With DFT-PBE, we obtain for trigonal Fe2Ni (#164) (+2% equibiaxial strain in (0001)) a strain normal to the (0001) plane of -1.214 %. Calculations on monoclinic SiP2O7 (#14) with HSE06@PBE yield a calculated band gap of 7.43 eV. Calculations on InGaSbAs (P3m1) with PET-MAD-S 1.6 (machine-learned potential) yield a lowest optical phonon at the zone centre (negative if imaginary) of 47.56 cm⁻¹. Calculations on rhombohedral LaFeS3 (#160) (P = 4.5 GPa) with DFT-PBE yield a density of states within about 0.4 eV of the Fermi level of 0.658 states/eV per atom and a largest spin moment on one atom of 2.155 μB.